Computed values

Task: estimate the r2SCAN+U result for CoLiF₆ in P1̄.
Answer: ΔE to next VB (same spin) 0.20 eV

Task: estimate the DFT-r2SCAN result for La₄Sb₃O₄ in Amm2 (remark: metallic, and in good metals electrons carry most of the heat).
Answer: B/G 2.08, longitudinal elastic wave velocity (vl) 4.32 km/s, transverse elastic wave velocity vt 2.34 km/s, mean acoustic wave velocity 2.61 km/s, Debye temp. 271 K and minimal lattice thermal conductivity (k_min) 0.61 W/(m·K)

Q: What does DFT-r2SCAN give for BaInBF₆ in P1?
A: The per-atom electron population of the occupied B(2p) states is 0.8, the centroid of the occupied B 2p PDOS (E_VBM = 0) is -7.95 eV, the per-atom electron population of the occupied F(2p) states is 5.6 and the centroid of the occupied F 2p PDOS (E_VBM = 0) is -4.96 eV.

Task: estimate the DFT-r2SCAN result for Zn₂AgNi in P4/mmm.
Answer: highest Zn NQR frequency 0.197 MHz

Q: What does r2SCAN+rVV10 give for FrAs₄O₆At in P6/mmm?
A: The me* is 0.39 mₑ.

Task: estimate the r2SCAN+rVV10 result for C₁₀H₁₂La₂O₁₆ in P2₁/c.
Answer: single-crystal elastic constant C11 92.7 GPa, single-crystal elastic constant C12 26.3 GPa, single-crystal elastic constant C13 23.1 GPa, single-crystal elastic constant C22 68.0 GPa, single-crystal elastic constant C23 36.1 GPa and single-crystal elastic constant C33 52.4 GPa

Q: What does DFT-r2SCAN give for In₂Pt₄YLa in P6̄m2?
A: The shortest Pt–In bond length is 2.76 angstrom, the shortest Y–Pt bond length is 3.01 angstrom and the shortest La–Pt bond length is 3.10 angstrom.

Q: What does r2SCAN+U shifted to the HSE06 gap give for Mo₂TbNa₃O₆ in C2/m?
A: The long-wavelength refractive index is 2.03, the electronic contribution to the dielectric constant is 4.11, the index of refraction n for 589 nm light is 2.09, the birefringence in the long-wavelength limit is 0.155, the birefringence Δn at 589 nm is 0.184 and the Abbe coefficient is 22.

Q: What does DFT-r2SCAN give for In₂Pt₆BP in I4mm?
A: The B0 is 132 GPa.

Q: What does DFT-r2SCAN give for Zr₃C₂ in P3̄m1?
A: The average imaginary part of the interband relative permittivity (800–2500 nm) is 31.

Q: What does DFT-HSE06 give for GaNa₅Ge₂ in P2₁/m?
A: The computed Eg is 0.4 eV.

Q: What does DFT-r2SCAN give for ZrBaSeS₂ in P4/mmm?
A: The r2SCAN gap without SOC is 0.63 eV.